Simulation summary

Ge(100)-(2×1):H,OH with one of each on every dimer and all OH along the same edge of the row, Cl atom (no bond to the surface; accepting an H bond from O) of reacted Cl2 (split into Cl (on Ge) and Cl (with no bond to the surface)), adsorption density 0.78 nm⁻² by HSE06 ΔSCF on r2SCAN+rVV10 geometries (remark: other products may be lower) -> core-level Cl 2p3/2 binding energy (from the vacuum level of the adsorbate-free surface, calibrated to one measured line) 201.74 eV
bare Cu(110) surface, Cl atom (in ClMoO2; bonded to Mo, and to Cu of the surface) of the adsorbed product of the step MoO2Cl2 → MoO2Cl* + Cl*, adsorption density 0.93 nm⁻² by PBEsol ΔSCF on r2SCAN+rVV10 geometries (remark: its lab check passed, but had no case like this; not fully relaxed in its magnetic state; the product may have lower forms) -> core-level Cl 2p3/2 binding energy (from the Fermi level, calibrated to one measured line) 199.03 eV
amorphous SiO2 bearing 4.1 OH groups per square nanometer, Cl atom (in Cl2Sn; bonded to Sn; one of 2 alike) of the adsorbed product of the step O-H* + O-SnCl3* → (O)2SnCl2* + HCl (earlier: SnCl4 binds at O-H and loses Cl as HCl), adsorption density 0.69 nm⁻² by PBEsol ΔSCF on r2SCAN+rVV10 geometries (remark: its lab check passed, but had no case like this; one small patch, and a learned potential made the glass; the surface is metastable, as it has a lower form; the product may have lower forms) -> core-level Cl 2p3/2 binding energy (from the vacuum level of the adsorbate-free surface, calibrated to one measured line) 205.59 eV
Si(111), with one OH on each top Si atom, Cl atom (bonded to Hf; one of 4 alike) of intact adsorbed HfCl4, coverage 0.87 per nm² by PBEsol ΔSCF on r2SCAN+rVV10 geometries (remark: its lab check passed, but had no case like this; an idealized termination) -> core-level Cl 2p3/2 binding energy (from the vacuum level of the adsorbate-free surface, calibrated to one measured line) 203.28 eV
bare (001) surface of C54-TiSi2, Cl atom (bonded to Ti of the surface; one of 3 alike) of reacted InCl3 (split into In (on Si) and 3 × Cl (on Ti)), adsorption density 0.64 nm⁻² by RPBE ΔSCF on r2SCAN+rVV10 geometries (remark: its lab check passed, but had no case like this; the thin slab distorts; the surface is metastable, as it has a lower form; other products may be lower) -> core-level Cl 2p3/2 binding energy (from the Fermi level, calibrated to one measured line) 198.36 eV
amorphous HfO2 with 6.7 OH per nm², Cl atom (in Cl2Hf; bonded to Hf; accepting an H bond from O) of the adsorbed product of the step O-H* + O-HfCl3* → (O)2HfCl2* + HCl (earlier: HfCl4 binds at O-H and loses Cl as HCl), coverage 0.84 per nm² by r2SCAN ΔSCF on r2SCAN+rVV10 geometries (remark: its lab check passed, but had no case like this; one small patch, and a learned potential made the glass; the product may have lower forms) -> core-level Cl 2p3/2 binding energy (from the vacuum level of the adsorbate-free surface, calibrated to one measured line) 203.01 eV
(0001)-oriented β-Si3N4 with surface concentrations of 6.0 × 10¹⁴ NH2/cm² and 6.0 × 10¹⁴ NH/cm², Cl atom (in Cl3H5HfN3Ti; bonded to Ti; one of 2 alike) of the adsorbed product of the step Hf-N-H* + TiCl4 → Hf-N-TiCl3* + HCl (earlier: HfCl4 binds at N-H and loses Cl as HCl, then NH3 replaces the grafted group's Cl with NH2, releasing HCl (three times)), adsorption density 0.67 nm⁻² by HSE06 ΔSCF on r2SCAN+rVV10 geometries (remark: its lab check passed, but had no case like this; the product may have lower forms) -> core-level Cl 2p3/2 binding energy (from the vacuum level of the adsorbate-free surface, calibrated to one measured line) 201.72 eV